1. reactant-side complex (gas-phase ligand exchange, In(CH3)2F + Al(CH3)3 → In(CH3)3 + Al(CH3)2F), singlet state: ωB97M-V//ωB97X-D3(BJ) (remark: not checked against measurements) enthalpy relative to the separated reactants at 298 K -38.3 kJ/mol
2. post-reaction complex for the gas-phase ligand metathesis GeCl4 + In(CH3)3 → GeCl3CH3 + In(CH3)2Cl, singlet state: r2SCAN-D4//ωB97X-D3(BJ) (remark: not checked against measurements) enthalpy relative to the separated reactants at 298 K -150.2 kJ/mol
3. pre-reaction complex of the gas-phase protolysis Zr(OH)3Cl + H2O → Zr(OH)4 + HCl, singlet state: PW6B95-D3(BJ)//ωB97X-D3(BJ) (remark: not checked against measurements) enthalpy relative to the separated reactants at 298 K -49.3 kJ/mol
4. post-reaction complex for the gas-phase ligand metathesis SiHF3 + AlH3 → SiH2F2 + AlH2F, singlet state: ωB97M-V//ωB97X-D3(BJ) (remark: not checked against measurements) enthalpy relative to the separated reactants at 298 K -80.5 kJ/mol